First-principles data

formula, symmetry, system, method, remark, result
marcasite-type osmium ditelluride, -, holes, r²SCAN + SOC, "The undoped crystal's own electrons and holes change the coefficient by 10 μV/K or more up to 10¹⁹ per cm³ at 900 K, and the second set's often at heavier doping and lower temperature too. Those values hang on the gap, and on giving electrons and holes the same relaxation time. r2SCAN usually makes a gap too narrow. HSE06 gives these bands a gap of 1.07 eV", thermopower S with 1e+18 carriers/cm³ at 600 K 595 uV/K; thermopower S with 1e+19 carriers/cm³ at 600 K 406 uV/K; thermopower S with 1e+20 carriers/cm³ at 600 K 231 uV/K; thermopower S with 1e+21 carriers/cm³ at 600 K 126 uV/K
ZrP₂S₆, "P4₂/m, No. 84", -, r²SCAN, -, average Zr vibrational frequency ωav 156 1/cm; average P vibrational frequency ωav 411 1/cm; average S vibrational frequency ωav 246 1/cm
colquiriite-type LiCaCrF₆, -, -, r²SCAN+U, -, ΔEf -3.51 eV atom⁻¹
V₂MoO₈, "Cmm2, No. 35", holes, HSE06 + SOC, -, thermopower S with 1e+18 carriers/cm³ at 300 K 662 uV/K; thermopower S with 1e+19 carriers/cm³ at 300 K 464 uV/K; thermopower S with 1e+20 carriers/cm³ at 300 K 267 uV/K; thermopower S with 1e+21 carriers/cm³ at 300 K 84 uV/K
CaMgS₂, "R-3m, No. 166", electrons, r²SCAN + SOC, -, thermopower S with 1e+18 carriers/cm³ at 300 K -509 uV/K; thermopower S with 1e+19 carriers/cm³ at 300 K -313 uV/K; thermopower S with 1e+20 carriers/cm³ at 300 K -135 uV/K; thermopower S with 1e+21 carriers/cm³ at 300 K -35 uV/K
YSnF₇, "P2₁/c, No. 14", at 600 K, r²SCAN, -, median phonon MFP for thermal transport 9.0 nm; median heat-carrier speed 2.9 km s⁻¹; median heat-carrier lifetime 3.2 ps
chalcopyrite magnesium germanium phosphide, -, at 300 K, r²SCAN, -, frequency at 50% cumulative lattice thermal conductivity 60 1/cm; frequency at 90% cumulative lattice thermal conductivity 145 1/cm
AgBi₂F₁₂, "P-1, No. 2", -, r²SCAN+rVV10, -, square root of the per-axis mean-square displacement (MSD) of Ag at 0 K 0.042 Å; square root of the per-axis mean-square displacement (MSD) of Bi at 0 K 0.036 Å; square root of the per-axis mean-square displacement (MSD) of F at 0 K 0.072 Å